compound; symmetry; case; theory; remark; result
B2GaGeHf4; No. 187; -; PBEsol; -; bulk modulus K 124 GPa
MnPd3Ti4; No. 123; -; HSE06; -; formation energy from the elements -0.4 eV per atom
Al2Nb5W; No. 115; -; r2SCAN; -; electronic density of states near the Fermi level (within about 0.2 eV) 1.180 states/eV per atom
Co2Sc2Ta; No. 65; -; r2SCAN; -; atomic volume 17 Å3/atom
GeIr2Si3Ti4; No. 38; -; TASK; -; computed band gap 0.0 eV
CdVF6; Fm-3m; spins ferromagnetic; B1WC; -; net magnetic moment μ 0.1 Bohr magnetons per atom
W2Si; P-31m; -; r2SCAN; -; "lattice parameter along the a axis 5.840 Å; lattice parameter c 5.393 Å; ρ 12.38 g/cm^3; mean distance to the closest neighbouring atom 2.437 Å; minimum distance from W to its nearest neighbors 2.419 Å; longest W–neighbour distance in the first coordination sphere 2.474 Å"
BiCa2HfO6; No. 146; -; WC; -; electronic density of states near the Fermi level (within about 0.2 eV) 0.370 states/eV per atom
Pd10S7Se; No. 1; -; HSE06; -; electronic density of states near the Fermi level (within about 0.4 eV) 0.319 states/eV per atom
As2K2Sn; No. 72; -; HSE06; -; computed band gap 1.6 eV
Cs4AsI; R-3m; P2/m order with 50% unlike pairs; r2SCAN; -; relative energy vs. R-3m ordering 0.001 meV/atom
Al4As4GaP; No. 160; at the lattice parameters of InAl4PAs4; LDA; -; electron effective mass m* 0.09 mₑ
Cd7STe6; R3m; -; PBEsol; -; computed band gap 0.3 eV
cubic molybdenum monocarbide; -; -; HSE06; -; atomic volume 10 Å3/atom
CuMoZr6; No. 47; -; r2SCAN; -; bulk modulus K 106 GPa
Ir7Pd2; No. 189; -; r2SCAN; without LO-TO splitting; ω_max(Γ) 220 cm^-1
Mg2N; No. 166; -; r2SCAN; doubtful: it includes the strain energy of another functional's geometry; formation energy from the elements -0.6 eV per atom
FeWSe4; P2/c; -; PBEsol; -; computed band gap 0.0 eV
Ca6SO2F6; P-31m; -; HSE06+D3(BJ); -; electron effective mass m* 0.52 mₑ
CoCuLaP2; No. 119; -; mBEEF; doubtful: it relaxed to a cell whose proportions differ from the given one's by over 8%; atomic volume 16 Å3/atom
HgPb3SnTe5; No. 160; -; HSE12; -; computed band gap 0.5 eV
Rh5NiAl6; Cmmm; -; HSE12; -; electronic density of states near the Fermi level (within about 0.4 eV) 0.237 states/eV per atom
Au2CdSiS2Se2; C2; -; PBEsol; -; electron effective mass m* 0.22 mₑ
CoCu; No. 164; at a pressure of 10 GPa; SCAN+rVV10; -; computed band gap 0.0 eV